Simulation summary

According to r²SCAN, Li2ZnGeS4 (I-4) has a bulk modulus of 46 GPa.

At the r2SCAN+rVV10 level, Li3Ta2NbIr3Ga3 (P3m1) shows a bulk modulus of 194 GPa.